Relaxed structures from a DFT study of an ordered alloy with Mg on 1 of 8 In sites in InP (F-43m); neutral In7MgP8 cell of symmetry F-43m, in shear on (111) along [11-2]

They can include metastable forms, forms that only their symmetry keeps from distorting, and reference structures, such as a clean host or a free molecule. Many lattices were held, and may come from another functional.

The crystal with its guest (In7MgP8), relaxed in r2SCAN with the lattice free:
{"group": "R3m", "cell": {"a": 8.331, "c": 20.407}, "sites": [["In", "3a", 0, 0, 0.5], ["In", "9b", 0.0048, 0.5024, 0.9988], ["In", "9b", 0.1691, 0.3381, 0.8345], ["Mg", "3a", 0, 0, 0], ["P", "3a", 0, 0, 0.1233], ["P", "3a", 0, 0, 0.6255], ["P", "9b", 0.0045, 0.5022, 0.6256], ["P", "9b", 0.1673, 0.3347, 0.4582]]}

The crystal with its guest (In7MgP8), relaxed in r2SCAN with its shear strain held at 1.4% and its other strains free:
{"group": "Cm", "cell": {"a": 14.364, "b": 8.347, "c": 8.381, "beta": 125.53}, "sites": [["In", "2a", 0.0034, 0.5, 0.0032], ["In", "2a", 0.4962, 0.5, 0.4959], ["In", "2a", 0.4999, 0, 0.4997], ["In", "4b", 0.2497, 0.2535, 0.4959], ["In", "4b", 0.2498, 0.2535, 0.0032], ["Mg", "2a", 0.4996, 0.5, 0.9993], ["P", "2a", 0.3747, 0, 0.6258], ["P", "2a", 0.3747, 0, 0.1242], ["P", "2a", 0.377, 0.5, 0.6301], ["P", "2a", 0.3771, 0.5, 0.1242], ["P", "4b", 0.1233, 0.2468, 0.1236], ["P", "4b", 0.1258, 0.2491, 0.6261]]}

The crystal with its guest (In7MgP8), relaxed in r2SCAN with its shear strain held at 3.5% and its other strains free:
{"group": "Cm", "cell": {"a": 14.264, "b": 8.38, "c": 8.452, "beta": 125.99}, "sites": [["In", "2a", 0.0033, 0.5, 0.0029], ["In", "2a", 0.4959, 0.5, 0.4955], ["In", "2a", 0.4998, 0, 0.4996], ["In", "4b", 0.2496, 0.2535, 0.4955], ["In", "4b", 0.2496, 0.2534, 0.0028], ["Mg", "2a", 0.4991, 0.5, 0.9983], ["P", "2a", 0.3748, 0, 0.6261], ["P", "2a", 0.3749, 0, 0.1247], ["P", "2a", 0.3774, 0.5, 0.6303], ["P", "2a", 0.3776, 0.5, 0.1253], ["P", "4b", 0.1233, 0.2468, 0.1238], ["P", "4b", 0.1262, 0.2491, 0.6266]]}

The crystal with its guest (In7MgP8), relaxed in r2SCAN with its shear strain held at 7% and its other strains free:
{"group": "Cm", "cell": {"a": 14.108, "b": 8.434, "c": 8.571, "beta": 126.81}, "sites": [["In", "2a", 0.003, 0.5, 0.0025], ["In", "2a", 0.4956, 0.5, 0.4948], ["In", "2a", 0.4996, 0, 0.4992], ["In", "4b", 0.2492, 0.2533, 0.4948], ["In", "4b", 0.2492, 0.2532, 0.0022], ["Mg", "2a", 0.4981, 0.5, 0.9967], ["P", "2a", 0.3752, 0, 0.6265], ["P", "2a", 0.3752, 0, 0.1256], ["P", "2a", 0.378, 0.5, 0.6304], ["P", "2a", 0.3784, 0.5, 0.127], ["P", "4b", 0.1231, 0.2468, 0.1241], ["P", "4b", 0.1269, 0.2492, 0.6275]]}

The crystal with its guest (In7MgP8), relaxed in r2SCAN with its shear strain held at 10.5% and its other strains free:
{"group": "Cm", "cell": {"a": 13.965, "b": 8.492, "c": 8.69, "beta": 127.75}, "sites": [["In", "2a", 0.0029, 0.5, 0.0022], ["In", "2a", 0.4955, 0.5, 0.4946], ["In", "2a", 0.4994, 0, 0.4991], ["In", "4b", 0.2488, 0.2531, 0.4942], ["In", "4b", 0.2489, 0.253, 0.002], ["Mg", "2a", 0.497, 0.5, 0.9954], ["P", "2a", 0.3754, 0, 0.6267], ["P", "2a", 0.3756, 0, 0.1265], ["P", "2a", 0.3787, 0.5, 0.6301], ["P", "2a", 0.3792, 0.5, 0.1286], ["P", "4b", 0.1228, 0.2468, 0.1238], ["P", "4b", 0.1276, 0.2494, 0.6284]]}

The crystal with its guest (In7MgP8), relaxed in r2SCAN with its shear strain held at 14% and its other strains free:
{"group": "Cm", "cell": {"a": 13.832, "b": 8.549, "c": 8.807, "beta": 128.76}, "sites": [["In", "2a", 0.0023, 0.5, 0.0016], ["In", "2a", 0.4955, 0.5, 0.4946], ["In", "2a", 0.4994, 0, 0.4989], ["In", "4b", 0.2485, 0.2532, 0.4934], ["In", "4b", 0.2486, 0.2531, 0.002], ["Mg", "2a", 0.4959, 0.5, 0.9942], ["P", "2a", 0.3756, 0, 0.6266], ["P", "2a", 0.3758, 0, 0.127], ["P", "2a", 0.3795, 0.5, 0.6303], ["P", "2a", 0.3801, 0.5, 0.1303], ["P", "4b", 0.1222, 0.2469, 0.1234], ["P", "4b", 0.1286, 0.2496, 0.6294]]}

The crystal with its guest (In7MgP8), relaxed in r2SCAN with its shear strain held at 17.5% and its other strains free:
{"group": "Cm", "cell": {"a": 13.711, "b": 8.605, "c": 8.923, "beta": 129.83}, "sites": [["In", "2a", 0.0016, 0.5, 0.001], ["In", "2a", 0.4957, 0.5, 0.4948], ["In", "2a", 0.4995, 0, 0.499], ["In", "4b", 0.2482, 0.2532, 0.4926], ["In", "4b", 0.2482, 0.2531, 0.0022], ["Mg", "2a", 0.4945, 0.5, 0.9929], ["P", "2a", 0.3759, 0, 0.6264], ["P", "2a", 0.376, 0, 0.1276], ["P", "2a", 0.3805, 0.5, 0.6304], ["P", "2a", 0.381, 0.5, 0.132], ["P", "4b", 0.1215, 0.247, 0.1226], ["P", "4b", 0.1298, 0.2497, 0.6306]]}

The crystal with its guest (In7MgP8), relaxed in r2SCAN with its shear strain held at 21% and its other strains free:
{"group": "Cm", "cell": {"a": 13.608, "b": 8.659, "c": 9.041, "beta": 130.97}, "sites": [["In", "2a", 0.0008, 0.5, 0.0004], ["In", "2a", 0.496, 0.5, 0.4951], ["In", "2a", 0.4997, 0, 0.4996], ["In", "4b", 0.2477, 0.2532, 0.4917], ["In", "4b", 0.2478, 0.2531, 0.0025], ["Mg", "2a", 0.4927, 0.5, 0.9913], ["P", "2a", 0.3762, 0, 0.6262], ["P", "2a", 0.3764, 0, 0.1284], ["P", "2a", 0.3815, 0.5, 0.6304], ["P", "2a", 0.382, 0.5, 0.1336], ["P", "4b", 0.1207, 0.247, 0.1215], ["P", "4b", 0.1312, 0.2498, 0.6318]]}

The crystal with its guest (In7MgP8), relaxed in r2SCAN with its shear strain held at 24.5% and its other strains free:
{"group": "Cm", "cell": {"a": 13.515, "b": 8.711, "c": 9.159, "beta": 132.15}, "sites": [["In", "2a", 0.0003, 0.5, 0], ["In", "2a", 0.4963, 0.5, 0.4957], ["In", "2a", 0.4999, 0, 0.4998], ["In", "4b", 0.2473, 0.2531, 0.4909], ["In", "4b", 0.2475, 0.253, 0.0028], ["Mg", "2a", 0.4904, 0.5, 0.9894], ["P", "2a", 0.3766, 0, 0.626], ["P", "2a", 0.377, 0, 0.129], ["P", "2a", 0.3824, 0.5, 0.6304], ["P", "2a", 0.3829, 0.5, 0.1353], ["P", "4b", 0.1197, 0.2468, 0.1203], ["P", "4b", 0.1327, 0.25, 0.6332]]}

The crystal with its guest (In7MgP8), relaxed in r2SCAN with its shear strain held at 28% and its other strains free:
{"group": "Cm", "cell": {"a": 13.437, "b": 8.755, "c": 9.279, "beta": 133.35}, "sites": [["In", "2a", 0.0002, 0.5, 0.5], ["In", "2a", 0.4967, 0.5, 0.4964], ["In", "2a", 0.4999, 0, 0.9996], ["In", "4b", 0.2467, 0.2528, 0.4898], ["In", "4b", 0.2469, 0.2528, 0.0032], ["Mg", "2a", 0.4872, 0.5, 0.9866], ["P", "2a", 0.3775, 0, 0.626], ["P", "2a", 0.3777, 0, 0.1299], ["P", "2a", 0.3834, 0.5, 0.6302], ["P", "2a", 0.3837, 0.5, 0.1373], ["P", "4b", 0.1185, 0.2462, 0.1189], ["P", "4b", 0.1347, 0.2501, 0.635]]}

The crystal with its guest (In7MgP8), relaxed in r2SCAN with its shear strain held at 31.5% and its other strains free:
{"group": "Cm", "cell": {"a": 13.377, "b": 8.787, "c": 9.402, "beta": 134.56}, "sites": [["In", "2a", 0.0005, 0.5, 0.5004], ["In", "2a", 0.4971, 0.5, 0.4971], ["In", "2a", 0.4995, 0, 0.9993], ["In", "4b", 0.2461, 0.2524, 0.4884], ["In", "4b", 0.2461, 0.2524, 0.0035], ["Mg", "2a", 0.4826, 0.5, 0.9824], ["P", "2a", 0.379, 0, 0.1315], ["P", "2a", 0.379, 0, 0.6266], ["P", "2a", 0.3845, 0.5, 0.6299], ["P", "2a", 0.3845, 0.5, 0.1393], ["P", "4b", 0.1172, 0.2454, 0.1173], ["P", "4b", 0.1374, 0.2503, 0.6375]]}

The crystal with its guest (In7MgP8), relaxed in r2SCAN with its shear strain held at 35% and its other strains free:
{"group": "Cm", "cell": {"a": 13.295, "b": 8.804, "c": 9.296, "beta": 134.21}, "sites": [["In", "2a", 0, 0, 0.4989], ["In", "2a", 0.0001, 0.5, 0.5022], ["In", "2a", 0.0002, 0.5, 0.0014], ["In", "4b", 0.2413, 0.2518, 0.9962], ["In", "4b", 0.2589, 0.2481, 0.514], ["Mg", "2a", 0.0002, 0, 0.0242], ["P", "2a", 0.2437, 0.5, 0.858], ["P", "2a", 0.2465, 0, 0.8654], ["P", "2a", 0.2531, 0.5, 0.3724], ["P", "2a", 0.2562, 0, 0.3709], ["P", "4b", 0.4998, 0.2505, 0.3587], ["P", "4b", 0.4999, 0.2557, 0.8845]]}

The crystal with its guest (In7MgP8), relaxed in r2SCAN with its shear strain held at 42% and its other strains free:
{"group": "Cm", "cell": {"a": 13.176, "b": 8.687, "c": 8.896, "beta": 131.78}, "sites": [["In", "2a", 0.0002, 0.5, 0.4911], ["In", "2a", 0.0012, 0.5, 0.0068], ["In", "2a", 0.4997, 0.5, 0.494], ["In", "4b", 0.2334, 0.2495, 0.9916], ["In", "4b", 0.2681, 0.2501, 0.5279], ["Mg", "2a", 0.0007, 0, 0.0651], ["P", "2a", 0.2348, 0.5, 0.8441], ["P", "2a", 0.2408, 0, 0.8499], ["P", "2a", 0.2577, 0.5, 0.37], ["P", "2a", 0.2643, 0, 0.3759], ["P", "4b", 0.4988, 0.2535, 0.3352], ["P", "4b", 0.4999, 0.2638, 0.8968]]}

The crystal with its guest (In7MgP8), relaxed in r2SCAN with its shear strain held at 40.25% and its other strains free:
{"group": "Cm", "cell": {"a": 13.188, "b": 8.745, "c": 8.983, "beta": 132.37}, "sites": [["In", "2a", 0.0004, 0.5, 0.4951], ["In", "2a", 0.0007, 0.5, 0.0049], ["In", "2a", 0.5, 0.5, 0.4955], ["In", "4b", 0.2362, 0.2502, 0.9934], ["In", "4b", 0.265, 0.2495, 0.5229], ["Mg", "2a", 0.0005, 0, 0.0506], ["P", "2a", 0.2377, 0.5, 0.8491], ["P", "2a", 0.2426, 0, 0.8555], ["P", "2a", 0.2561, 0.5, 0.3704], ["P", "2a", 0.2617, 0, 0.3743], ["P", "4b", 0.4993, 0.2521, 0.3435], ["P", "4b", 0.4996, 0.2608, 0.8925]]}

The crystal with its guest (In7MgP8), relaxed in r2SCAN with its shear strain held at 38.5% and its other strains free:
{"group": "Cm", "cell": {"a": 13.212, "b": 8.782, "c": 9.08, "beta": 132.97}, "sites": [["In", "2a", 0.0002, 0, 0.4969], ["In", "2a", 0.0002, 0.5, 0.4982], ["In", "2a", 0.0004, 0.5, 0.0036], ["In", "4b", 0.2383, 0.251, 0.9946], ["In", "4b", 0.2625, 0.2491, 0.5193], ["Mg", "2a", 0.0006, 0, 0.0388], ["P", "2a", 0.2401, 0.5, 0.8526], ["P", "2a", 0.2442, 0, 0.8598], ["P", "2a", 0.2549, 0.5, 0.3711], ["P", "2a", 0.2593, 0, 0.373], ["P", "4b", 0.4996, 0.2512, 0.35], ["P", "4b", 0.4997, 0.2584, 0.8891]]}

The crystal with its guest (In7MgP8), relaxed in r2SCAN with its shear strain held at 36.75% and its other strains free:
{"group": "Cm", "cell": {"a": 13.251, "b": 8.796, "c": 9.186, "beta": 133.59}, "sites": [["In", "2a", 0, 0, 0.4977], ["In", "2a", 0.0003, 0.5, 0.0026], ["In", "2a", 0.0003, 0.5, 0.5003], ["In", "4b", 0.2398, 0.2514, 0.9954], ["In", "4b", 0.2607, 0.2485, 0.5166], ["Mg", "2a", 0.0004, 0, 0.0312], ["P", "2a", 0.2419, 0.5, 0.8556], ["P", "2a", 0.2453, 0, 0.8626], ["P", "2a", 0.2539, 0.5, 0.3718], ["P", "2a", 0.2578, 0, 0.3718], ["P", "4b", 0.4997, 0.2508, 0.3544], ["P", "4b", 0.4997, 0.257, 0.8868]]}

The crystal with its guest (In7MgP8), relaxed in PBEsol with the lattice free:
{"group": "F-43m", "cell": {"a": 11.73}, "sites": [["In", "4b", 0, 0, 0.5], ["In", "24g", 0.0035, 0.25, 0.25], ["Mg", "4a", 0, 0, 0], ["P", "16e", 0.1234, 0.1234, 0.1234], ["P", "16e", 0.1255, 0.1255, 0.6255]]}

The crystal with its guest (In7MgP8), relaxed in PBEsol with its shear strain held at 1.4% and its other strains free:
{"group": "Cm", "cell": {"a": 14.3, "b": 8.31, "c": 8.344, "beta": 125.53}, "sites": [["In", "2a", 0.0033, 0.5, 0.0031], ["In", "2a", 0.4963, 0.5, 0.496], ["In", "2a", 0.4998, 0, 0.4996], ["In", "4b", 0.2498, 0.2535, 0.496], ["In", "4b", 0.2498, 0.2535, 0.0031], ["Mg", "2a", 0.4997, 0.5, 0.9994], ["P", "2a", 0.3746, 0, 0.6258], ["P", "2a", 0.3746, 0, 0.1239], ["P", "2a", 0.3769, 0.5, 0.6299], ["P", "2a", 0.3771, 0.5, 0.1244], ["P", "4b", 0.1235, 0.247, 0.1237], ["P", "4b", 0.1259, 0.249, 0.6261]]}

The crystal with its guest (In7MgP8), relaxed in PBEsol with its shear strain held at 3.5% and its other strains free:
{"group": "Cm", "cell": {"a": 14.201, "b": 8.342, "c": 8.415, "beta": 125.98}, "sites": [["In", "2a", 0.0031, 0.5, 0.0028], ["In", "2a", 0.4961, 0.5, 0.4956], ["In", "2a", 0.4997, 0, 0.4995], ["In", "4b", 0.2496, 0.2535, 0.4955], ["In", "4b", 0.2496, 0.2534, 0.0028], ["Mg", "2a", 0.499, 0.5, 0.9981], ["P", "2a", 0.3747, 0, 0.6261], ["P", "2a", 0.3748, 0, 0.1246], ["P", "2a", 0.3773, 0.5, 0.6299], ["P", "2a", 0.3776, 0.5, 0.1255], ["P", "4b", 0.1234, 0.247, 0.1239], ["P", "4b", 0.1263, 0.2491, 0.6267]]}

The crystal with its guest (In7MgP8), relaxed in PBEsol with its shear strain held at 7% and its other strains free:
{"group": "Cm", "cell": {"a": 14.044, "b": 8.395, "c": 8.533, "beta": 126.81}, "sites": [["In", "2a", 0.0029, 0.5, 0.0023], ["In", "2a", 0.4959, 0.5, 0.4951], ["In", "2a", 0.4996, 0, 0.4993], ["In", "4b", 0.2492, 0.2533, 0.4947], ["In", "4b", 0.2493, 0.2533, 0.0024], ["Mg", "2a", 0.4977, 0.5, 0.996], ["P", "2a", 0.3751, 0, 0.6265], ["P", "2a", 0.3752, 0, 0.1256], ["P", "2a", 0.3779, 0.5, 0.6296], ["P", "2a", 0.3785, 0.5, 0.1274], ["P", "4b", 0.1231, 0.247, 0.1241], ["P", "4b", 0.1271, 0.2492, 0.6279]]}

The crystal with its guest (In7MgP8), relaxed in PBEsol with its shear strain held at 10.5% and its other strains free:
{"group": "Cm", "cell": {"a": 13.9, "b": 8.454, "c": 8.65, "beta": 127.74}, "sites": [["In", "2a", 0.0026, 0.5, 0.0021], ["In", "2a", 0.496, 0.5, 0.495], ["In", "2a", 0.4996, 0, 0.4992], ["In", "4b", 0.2488, 0.253, 0.4939], ["In", "4b", 0.249, 0.2531, 0.0024], ["Mg", "2a", 0.4962, 0.5, 0.9941], ["P", "2a", 0.3755, 0, 0.6268], ["P", "2a", 0.3756, 0, 0.1265], ["P", "2a", 0.3785, 0.5, 0.6291], ["P", "2a", 0.3793, 0.5, 0.1291], ["P", "4b", 0.1225, 0.2468, 0.1237], ["P", "4b", 0.128, 0.2494, 0.629]]}

The crystal with its guest (In7MgP8), relaxed in PBEsol with its shear strain held at 14% and its other strains free:
{"group": "Cm", "cell": {"a": 13.768, "b": 8.509, "c": 8.766, "beta": 128.75}, "sites": [["In", "2a", 0.0019, 0.5, 0.0012], ["In", "2a", 0.4964, 0.5, 0.4953], ["In", "2a", 0.4996, 0, 0.4992], ["In", "4b", 0.2484, 0.2532, 0.4929], ["In", "4b", 0.2486, 0.2532, 0.0025], ["Mg", "2a", 0.4948, 0.5, 0.9928], ["P", "2a", 0.3756, 0, 0.6265], ["P", "2a", 0.3758, 0, 0.1272], ["P", "2a", 0.3795, 0.5, 0.6294], ["P", "2a", 0.3803, 0.5, 0.1312], ["P", "4b", 0.1218, 0.2469, 0.123], ["P", "4b", 0.1292, 0.2496, 0.6302]]}

The crystal with its guest (In7MgP8), relaxed in PBEsol with its shear strain held at 17.5% and its other strains free:
{"group": "Cm", "cell": {"a": 13.649, "b": 8.568, "c": 8.882, "beta": 129.85}, "sites": [["In", "2a", 0.0011, 0.5, 0.0005], ["In", "2a", 0.4969, 0.5, 0.4959], ["In", "2a", 0.4998, 0, 0.4993], ["In", "4b", 0.248, 0.2533, 0.492], ["In", "4b", 0.2483, 0.2532, 0.0028], ["Mg", "2a", 0.4931, 0.5, 0.9914], ["P", "2a", 0.3757, 0, 0.6261], ["P", "2a", 0.376, 0, 0.1278], ["P", "2a", 0.3806, 0.5, 0.6295], ["P", "2a", 0.3814, 0.5, 0.1332], ["P", "4b", 0.1209, 0.2468, 0.1219], ["P", "4b", 0.1306, 0.2499, 0.6315]]}

The crystal with its guest (In7MgP8), relaxed in PBEsol with its shear strain held at 21% and its other strains free:
{"group": "Cm", "cell": {"a": 13.541, "b": 8.621, "c": 8.998, "beta": 130.97}, "sites": [["In", "2a", 0.0001, 0.5, 0.9996], ["In", "2a", 0.4975, 0.5, 0.4966], ["In", "2a", 0.4999, 0, 0.4996], ["In", "4b", 0.2476, 0.2534, 0.491], ["In", "4b", 0.2478, 0.2533, 0.0031], ["Mg", "2a", 0.491, 0.5, 0.9896], ["P", "2a", 0.3759, 0, 0.6258], ["P", "2a", 0.3763, 0, 0.1284], ["P", "2a", 0.3818, 0.5, 0.6297], ["P", "2a", 0.3825, 0.5, 0.1352], ["P", "4b", 0.1198, 0.2468, 0.1208], ["P", "4b", 0.1322, 0.2501, 0.633]]}

The crystal with its guest (In7MgP8), relaxed in PBEsol with its shear strain held at 24.5% and its other strains free:
{"group": "Cm", "cell": {"a": 13.444, "b": 8.671, "c": 9.112, "beta": 132.15}, "sites": [["In", "2a", 0.0004, 0.5, 0.5001], ["In", "2a", 0.4982, 0.5, 0.4975], ["In", "2a", 0.4994, 0, 0.999], ["In", "4b", 0.2472, 0.2532, 0.4898], ["In", "4b", 0.2474, 0.2532, 0.0037], ["Mg", "2a", 0.4879, 0.5, 0.9867], ["P", "2a", 0.3765, 0, 0.6256], ["P", "2a", 0.3768, 0, 0.1292], ["P", "2a", 0.3829, 0.5, 0.6295], ["P", "2a", 0.3835, 0.5, 0.1371], ["P", "4b", 0.1184, 0.2464, 0.1191], ["P", "4b", 0.1343, 0.2503, 0.6349]]}

The crystal with its guest (In7MgP8), relaxed in PBEsol with its shear strain held at 28% and its other strains free:
{"group": "Cm", "cell": {"a": 13.37, "b": 8.708, "c": 9.233, "beta": 133.35}, "sites": [["In", "2a", 0.0014, 0.5, 0.5012], ["In", "2a", 0.4987, 0, 0.9985], ["In", "2a", 0.4996, 0.5, 0.4991], ["In", "4b", 0.2465, 0.2528, 0.488], ["In", "4b", 0.2466, 0.2528, 0.0046], ["Mg", "2a", 0.482, 0.5, 0.9813], ["P", "2a", 0.378, 0, 0.626], ["P", "2a", 0.378, 0, 0.131], ["P", "2a", 0.3838, 0.5, 0.6287], ["P", "2a", 0.3843, 0.5, 0.1395], ["P", "4b", 0.1162, 0.2453, 0.1167], ["P", "4b", 0.1377, 0.2505, 0.638]]}

The crystal with its guest (In7MgP8), relaxed in PBEsol with its shear strain held at 35% and its other strains free:
{"group": "Cm", "cell": {"a": 13.256, "b": 8.633, "c": 9.27, "beta": 134.23}, "sites": [["In", "2a", 0.0002, 0.5, 0.0064], ["In", "2a", 0.4998, 0.5, 0.4892], ["In", "2a", 0.4999, 0, 0.4853], ["In", "4b", 0.2308, 0.2503, 0.9872], ["In", "4b", 0.2695, 0.2497, 0.5265], ["Mg", "2a", 0.0002, 0, 0.0623], ["P", "2a", 0.2346, 0.5, 0.8473], ["P", "2a", 0.2417, 0, 0.8556], ["P", "2a", 0.2579, 0.5, 0.3726], ["P", "2a", 0.2652, 0, 0.3789], ["P", "4b", 0.0001, 0.2356, 0.9002], ["P", "4b", 0.4998, 0.2531, 0.3374]]}

The crystal with its guest (In7MgP8), relaxed in PBEsol with its shear strain held at 33.25% and its other strains free:
{"group": "Cm", "cell": {"a": 13.283, "b": 8.706, "c": 9.368, "beta": 134.82}, "sites": [["In", "2a", 0.0001, 0.5, 0.0038], ["In", "2a", 0.4999, 0, 0.4939], ["In", "2a", 0.5, 0.5, 0.4942], ["In", "4b", 0.2367, 0.2514, 0.9918], ["In", "4b", 0.2635, 0.2486, 0.5187], ["Mg", "2a", 0.5, 0.5, 0.0387], ["P", "2a", 0.2396, 0.5, 0.854], ["P", "2a", 0.2448, 0, 0.8626], ["P", "2a", 0.2551, 0.5, 0.373], ["P", "2a", 0.2602, 0, 0.3748], ["P", "4b", 0, 0.241, 0.8915], ["P", "4b", 0.5, 0.2513, 0.3505]]}

The crystal with its guest (In7MgP8), relaxed in PBEsol with its shear strain held at 31.5% and its other strains free:
{"group": "Cm", "cell": {"a": 13.31, "b": 8.72, "c": 9.356, "beta": 134.58}, "sites": [["In", "2a", 0.0038, 0, 0.5037], ["In", "2a", 0.0044, 0.5, 0.5045], ["In", "2a", 0.4968, 0, 0.9966], ["In", "4b", 0.2455, 0.2522, 0.4839], ["In", "4b", 0.2457, 0.252, 0.0072], ["Mg", "2a", 0.4702, 0.5, 0.9701], ["P", "2a", 0.3799, 0, 0.6258], ["P", "2a", 0.3805, 0, 0.1347], ["P", "2a", 0.385, 0.5, 0.1434], ["P", "2a", 0.385, 0.5, 0.6267], ["P", "4b", 0.1114, 0.243, 0.1114], ["P", "4b", 0.1447, 0.251, 0.6448]]}

The crystal with its guest (In7MgP8), relaxed in RPBE with the lattice free:
{"group": "F-43m", "cell": {"a": 12.0}, "sites": [["In", "4b", 0, 0, 0.5], ["In", "24g", 0.0037, 0.25, 0.75], ["Mg", "4a", 0, 0, 0], ["P", "16e", 0.1232, 0.1232, 0.8768], ["P", "16e", 0.1255, 0.1255, 0.3745]]}

The crystal with its guest (In7MgP8), relaxed in RPBE with its shear strain held at 1.4% and its other strains free:
{"group": "Cm", "cell": {"a": 14.629, "b": 8.502, "c": 8.536, "beta": 125.54}, "sites": [["In", "2a", 0.0036, 0.5, 0.0034], ["In", "2a", 0.4961, 0.5, 0.4958], ["In", "2a", 0.4999, 0, 0.4997], ["In", "4b", 0.2498, 0.2537, 0.4958], ["In", "4b", 0.2498, 0.2537, 0.0034], ["Mg", "2a", 0.4997, 0.5, 0.9994], ["P", "2a", 0.3747, 0, 0.6257], ["P", "2a", 0.3747, 0, 0.1241], ["P", "2a", 0.3771, 0.5, 0.6304], ["P", "2a", 0.3772, 0.5, 0.1241], ["P", "4b", 0.1232, 0.2465, 0.1234], ["P", "4b", 0.1258, 0.2491, 0.626]]}

The crystal with its guest (In7MgP8), relaxed in RPBE with its shear strain held at 3.5% and its other strains free:
{"group": "Cm", "cell": {"a": 14.529, "b": 8.533, "c": 8.609, "beta": 125.99}, "sites": [["In", "2a", 0.0035, 0.5, 0.0031], ["In", "2a", 0.4958, 0.5, 0.4954], ["In", "2a", 0.4998, 0, 0.4996], ["In", "4b", 0.2496, 0.2536, 0.4954], ["In", "4b", 0.2496, 0.2536, 0.003], ["Mg", "2a", 0.4991, 0.5, 0.9983], ["P", "2a", 0.3748, 0, 0.626], ["P", "2a", 0.3749, 0, 0.1247], ["P", "2a", 0.3774, 0.5, 0.6305], ["P", "2a", 0.3777, 0.5, 0.1252], ["P", "4b", 0.1231, 0.2466, 0.1237], ["P", "4b", 0.1261, 0.2492, 0.6265]]}

The crystal with its guest (In7MgP8), relaxed in RPBE with its shear strain held at 7% and its other strains free:
{"group": "Cm", "cell": {"a": 14.372, "b": 8.585, "c": 8.732, "beta": 126.81}, "sites": [["In", "2a", 0.0032, 0.5, 0.0027], ["In", "2a", 0.4954, 0.5, 0.4947], ["In", "2a", 0.4997, 0, 0.4994], ["In", "4b", 0.2492, 0.2535, 0.4947], ["In", "4b", 0.2493, 0.2534, 0.0025], ["Mg", "2a", 0.4981, 0.5, 0.9967], ["P", "2a", 0.3751, 0, 0.6263], ["P", "2a", 0.3752, 0, 0.1256], ["P", "2a", 0.3781, 0.5, 0.6306], ["P", "2a", 0.3785, 0.5, 0.1269], ["P", "4b", 0.123, 0.2467, 0.1238], ["P", "4b", 0.1268, 0.2493, 0.6274]]}

The crystal with its guest (In7MgP8), relaxed in RPBE with its shear strain held at 10.5% and its other strains free:
{"group": "Cm", "cell": {"a": 14.223, "b": 8.641, "c": 8.852, "beta": 127.72}, "sites": [["In", "2a", 0.0032, 0.5, 0.0025], ["In", "2a", 0.4951, 0.5, 0.4942], ["In", "2a", 0.4995, 0, 0.4991], ["In", "4b", 0.2489, 0.2533, 0.4942], ["In", "4b", 0.249, 0.2531, 0.0021], ["Mg", "2a", 0.4973, 0.5, 0.9957], ["P", "2a", 0.3754, 0, 0.6267], ["P", "2a", 0.3756, 0, 0.1263], ["P", "2a", 0.3788, 0.5, 0.6307], ["P", "2a", 0.3792, 0.5, 0.1283], ["P", "4b", 0.1227, 0.2467, 0.1238], ["P", "4b", 0.1274, 0.2493, 0.6282]]}

The crystal with its guest (In7MgP8), relaxed in RPBE with its shear strain held at 14% and its other strains free:
{"group": "Cm", "cell": {"a": 14.092, "b": 8.695, "c": 8.974, "beta": 128.72}, "sites": [["In", "2a", 0.0026, 0.5, 0.002], ["In", "2a", 0.4952, 0.5, 0.4942], ["In", "2a", 0.4995, 0, 0.499], ["In", "4b", 0.2486, 0.2533, 0.4934], ["In", "4b", 0.2486, 0.2532, 0.0022], ["Mg", "2a", 0.4961, 0.5, 0.9944], ["P", "2a", 0.3756, 0, 0.6265], ["P", "2a", 0.3758, 0, 0.127], ["P", "2a", 0.3796, 0.5, 0.6306], ["P", "2a", 0.3802, 0.5, 0.1301], ["P", "4b", 0.1221, 0.2468, 0.1233], ["P", "4b", 0.1284, 0.2495, 0.6292]]}

The crystal with its guest (In7MgP8), relaxed in RPBE with its shear strain held at 17.5% and its other strains free:
{"group": "Cm", "cell": {"a": 13.975, "b": 8.751, "c": 9.096, "beta": 129.8}, "sites": [["In", "2a", 0.002, 0.5, 0.0015], ["In", "2a", 0.4955, 0.5, 0.4946], ["In", "2a", 0.4996, 0, 0.4992], ["In", "4b", 0.2482, 0.2533, 0.4925], ["In", "4b", 0.2484, 0.2532, 0.0025], ["Mg", "2a", 0.4947, 0.5, 0.993], ["P", "2a", 0.3757, 0, 0.6262], ["P", "2a", 0.376, 0, 0.1276], ["P", "2a", 0.3805, 0.5, 0.6306], ["P", "2a", 0.3811, 0.5, 0.1318], ["P", "4b", 0.1213, 0.2467, 0.1224], ["P", "4b", 0.1295, 0.2497, 0.6303]]}

The crystal with its guest (In7MgP8), relaxed in RPBE with its shear strain held at 21% and its other strains free:
{"group": "Cm", "cell": {"a": 13.871, "b": 8.802, "c": 9.218, "beta": 130.92}, "sites": [["In", "2a", 0.0014, 0.5, 0.0009], ["In", "2a", 0.4958, 0.5, 0.495], ["In", "2a", 0.4997, 0, 0.4994], ["In", "4b", 0.2478, 0.2532, 0.4916], ["In", "4b", 0.248, 0.2532, 0.0028], ["Mg", "2a", 0.4928, 0.5, 0.9913], ["P", "2a", 0.3761, 0, 0.6261], ["P", "2a", 0.3763, 0, 0.1283], ["P", "2a", 0.3814, 0.5, 0.6306], ["P", "2a", 0.3821, 0.5, 0.1335], ["P", "4b", 0.1205, 0.2466, 0.1214], ["P", "4b", 0.1309, 0.2499, 0.6316]]}

The crystal with its guest (In7MgP8), relaxed in RPBE with its shear strain held at 24.5% and its other strains free:
{"group": "Cm", "cell": {"a": 13.779, "b": 8.851, "c": 9.339, "beta": 132.1}, "sites": [["In", "2a", 0.001, 0.5, 0.0006], ["In", "2a", 0.4961, 0.5, 0.4955], ["In", "2a", 0.5, 0, 0.4997], ["In", "4b", 0.2474, 0.2531, 0.4907], ["In", "4b", 0.2476, 0.253, 0.0031], ["Mg", "2a", 0.4904, 0.5, 0.9895], ["P", "2a", 0.3766, 0, 0.6259], ["P", "2a", 0.3769, 0, 0.129], ["P", "2a", 0.3823, 0.5, 0.6306], ["P", "2a", 0.3828, 0.5, 0.1352], ["P", "4b", 0.1194, 0.2464, 0.1201], ["P", "4b", 0.1324, 0.25, 0.633]]}
